Calculated properties

When a-La2O3/a-HfO2 interface with a nearby oxygen vacancy (distance to interface 1 = 4.3 Å, in a-HfO2, Hf coordination number 3) is calculated with HSE06 hybrid DFT (remark: one site in one model; this method missed its lab check), the isotropic Hf-177 hyperfine coupling constant of the atom with the largest spin density, charge state +1 is 175.5 MHz.